r2SCAN run on Ca2O5Tl2 (Cmc2_1), (1 3 0) facet finished: γ_surf = 0.67 J/m²
r2SCAN run on Ba2O16Te7 (C2), (1 0 0) facet finished: γ_surf = 0.37 J/m²
r2SCAN+U run on GaNi2O6Rb (C2/m), (0 0 1) facet, no spin (remark: may be polar) finished: γ_surf = 1.04 J/m²
r2SCAN run on F7LiSc2 (I-4m2), (0 0 1) facet (remark: may be polar) finished: γ_surf = 2.05 J/m²
r2SCAN run on Be3Ru (Pmma), (2 1 0) facet (remark: may be polar) finished: γ_surf = 2.77 J/m²
PBEsol run on MgPtBe2 (Cmcm), (041) surface (remark: perhaps lowered by a distortion) finished: γ_surf = 1.15 J/m²
r2SCAN run on BaGa2Ge15In6Sr3 (R3), (11-20) facet (remark: perhaps lowered by a distortion) finished: γ_surf = 0.70 J/m²
r2SCAN+rVV10 run on CdCs2Sn (Cmcm), (3 1 1) facet (remark: perhaps lowered by a distortion) finished: γ_surf = 0.40 J/m²
r2SCAN run on Al2O4Pt5 (P-3m1), (01-11) facet finished: γ_surf = 1.57 J/m²
r2SCAN run on Si3Tc5 (Pbam), (0 3 1) facet finished: γ_surf = 1.96 J/m²
r2SCAN run on Ba2O6SnW (R-3), (3-1-21) facet (remark: perhaps lowered by a distortion) finished: γ_surf = 0.23 J/m²
r2SCAN+rVV10 run on Fe2RuSe3Te3 (P2_12_12_1), (1 1 0) facet, no spin finished: γ_surf = 1.25 J/m²
r2SCAN run on silicon phosphide (Pm), (0 0 1) facet (remark: may be polar) finished: γ_surf = 0.80 J/m²
r2SCAN+D4 run on Mo6W (R-3m), (01-18) facet finished: γ_surf = 3.69 J/m²
r2SCAN+U run on O4PtTi (Cmmm), (0 1 0) facet finished: γ_surf = 1.28 J/m²
r2SCAN run on NO3TaTi (P2_1/c), (1 1 -1) facet finished: γ_surf = 1.28 J/m²